compound; space group; functional; result
NaTl5I6; C2/m; r²SCAN+SOC; "valence spin splitting 0.00 meV; valence spin splitting coefficient α 0.00 eV Å; conduction spin splitting 0.00 meV; conduction spin splitting coefficient α 0.00 eV Å"
KNaScF5; C2/c; r²SCAN+SOC; "valence spin splitting 0.00 meV; valence spin splitting coefficient α 0.00 eV Å; conduction spin splitting 0.00 meV; conduction spin splitting coefficient α 0.00 eV Å"
NaTi2SbO6; P4mm; r²SCAN+SOC; "valence spin splitting 4 meV; valence spin splitting coefficient α 0.14 eV Å; conduction spin splitting 0.00 meV"
Ba3P3O10Br; P212121; r²SCAN+SOC; "valence spin splitting 8 meV; valence spin splitting coefficient α 0.05 eV Å; conduction spin splitting 0.00 meV"
BaThWN4; P21/m; r²SCAN+SOC; "valence spin splitting 0.00 meV; valence spin splitting coefficient α 0.00 eV Å; conduction spin splitting 0.00 meV; conduction spin splitting coefficient α 0.00 eV Å"
SnGeOF2; C2/m; r²SCAN+SOC; "valence spin splitting 0.00 meV; valence spin splitting coefficient α 0.00 eV Å; conduction spin splitting 0.00 meV; conduction spin splitting coefficient α 0.00 eV Å"
LiMg4Os2H13; P63/mmc; r²SCAN+SOC; "valence spin splitting 0.00 meV; valence spin splitting coefficient α 0.00 eV Å; conduction spin splitting 0.00 meV; conduction spin splitting coefficient α 0.00 eV Å"
AgGaS2; Pmn21; r²SCAN+SOC; "valence spin splitting 0.00 meV; valence spin splitting coefficient α 0.12 eV Å; conduction spin splitting 0.00 meV; conduction spin splitting coefficient α 0.23 eV Å"
BiIn2SbO8; Cmmm; r²SCAN+SOC; "valence spin splitting 0.00 meV; valence spin splitting coefficient α 0.00 eV Å; conduction spin splitting 0.00 meV; conduction spin splitting coefficient α 0.00 eV Å"
Ba4YCuW2O12; P4/mmm; r²SCAN+SOC; "valence spin splitting 0.00 meV; valence spin splitting coefficient α 0.00 eV Å; conduction spin splitting 0.00 meV; conduction spin splitting coefficient α 0.00 eV Å"
Si2O3(OH)2; C2; r²SCAN+SOC; "valence spin splitting 0.00 meV; conduction spin splitting 0.00 meV"
La3AtO7; Cmcm; r²SCAN+SOC; "valence spin splitting 0.00 meV; valence spin splitting coefficient α 0.00 eV Å; conduction spin splitting 0.00 meV; conduction spin splitting coefficient α 0.00 eV Å"
C12H28O4P2PtS4; P-1; r²SCAN+SOC; "valence spin splitting 0.00 meV; valence spin splitting coefficient α 0.00 eV Å; conduction spin splitting 0.00 meV; conduction spin splitting coefficient α 0.00 eV Å"
YSiO; R-3m; r²SCAN+SOC; "valence spin splitting 0.00 meV; valence spin splitting coefficient α 0.00 eV Å; conduction spin splitting 0.00 meV; conduction spin splitting coefficient α 0.00 eV Å"
Ca2GeO4; Pnma; r²SCAN+SOC; "valence spin splitting 0.00 meV; valence spin splitting coefficient α 0.00 eV Å; conduction spin splitting 0.00 meV; conduction spin splitting coefficient α 0.00 eV Å"
C14H7ClN4O5; P-1; r²SCAN+SOC; "valence spin splitting 0.00 meV; valence spin splitting coefficient α 0.00 eV Å; conduction spin splitting 0.00 meV; conduction spin splitting coefficient α 0.00 eV Å"
Tl2(SeH)Cl; P21/m; r²SCAN+SOC; "valence spin splitting 0.00 meV; valence spin splitting coefficient α 0.00 eV Å; conduction spin splitting 0.00 meV; conduction spin splitting coefficient α 0.00 eV Å"
BaSeS3; Pnma; r²SCAN+SOC; "valence spin splitting 0.00 meV; valence spin splitting coefficient α 0.00 eV Å; conduction spin splitting 0.00 meV; conduction spin splitting coefficient α 0.00 eV Å"
Bi3GaTe6; Cmc21; r²SCAN+SOC; "valence spin splitting 31 meV; valence spin splitting coefficient α 1.2 eV Å; conduction spin splitting 58 meV"
SiSeS; P21/c; r²SCAN+SOC; "valence spin splitting 0.00 meV; valence spin splitting coefficient α 0.00 eV Å; conduction spin splitting 0.00 meV; conduction spin splitting coefficient α 0.00 eV Å"
C18H12N6O4Zn; C2; r²SCAN+SOC; "valence spin splitting 0.00 meV; conduction spin splitting 0.00 meV"
Sr6YAl(BO3)6; R-3; r²SCAN+SOC; "valence spin splitting 0.00 meV; valence spin splitting coefficient α 0.00 eV Å; conduction spin splitting 0.00 meV; conduction spin splitting coefficient α 0.00 eV Å"
AlOF; P21/c; r²SCAN+SOC; "valence spin splitting 0.00 meV; valence spin splitting coefficient α 0.00 eV Å; conduction spin splitting 0.00 meV; conduction spin splitting coefficient α 0.00 eV Å"
Ca10V6O25; P-3; r²SCAN+SOC; "valence spin splitting 0.00 meV; valence spin splitting coefficient α 0.00 eV Å; conduction spin splitting 0.00 meV; conduction spin splitting coefficient α 0.00 eV Å"
AuScAs2O7; C2; r²SCAN+SOC; "valence spin splitting 99 meV; conduction spin splitting 0.00 meV; conduction spin splitting coefficient α 0.08 eV Å"
K2Sc2TiS6; C2/m; r²SCAN+SOC; "valence spin splitting 0.00 meV; valence spin splitting coefficient α 0.00 eV Å; conduction spin splitting 0.00 meV; conduction spin splitting coefficient α 0.00 eV Å"
LiY(CO3)2; C2/c; r²SCAN+SOC; "valence spin splitting 0.00 meV; valence spin splitting coefficient α 0.00 eV Å; conduction spin splitting 0.00 meV; conduction spin splitting coefficient α 0.00 eV Å"
CsCaIBr2; I4/mcm; r²SCAN+SOC; "valence spin splitting 0.00 meV; valence spin splitting coefficient α 0.00 eV Å; conduction spin splitting 0.00 meV; conduction spin splitting coefficient α 0.00 eV Å"
Rb2LiPbF6; R-3m; r²SCAN+SOC; "valence spin splitting 0.00 meV; valence spin splitting coefficient α 0.00 eV Å; conduction spin splitting 0.00 meV; conduction spin splitting coefficient α 0.00 eV Å"
C5H15Cl2NPW; P-1; r²SCAN+SOC; "valence spin splitting 0.00 meV; valence spin splitting coefficient α 0.00 eV Å; conduction spin splitting 0.00 meV; conduction spin splitting coefficient α 0.00 eV Å"
C14H10O4; P2/c; r²SCAN+SOC; "valence spin splitting 0.00 meV; valence spin splitting coefficient α 0.00 eV Å; conduction spin splitting 0.00 meV; conduction spin splitting coefficient α 0.00 eV Å"
Sn2SeBrCl; P2/c; r²SCAN+SOC; "valence spin splitting 0.00 meV; valence spin splitting coefficient α 0.00 eV Å; conduction spin splitting 0.00 meV; conduction spin splitting coefficient α 0.00 eV Å"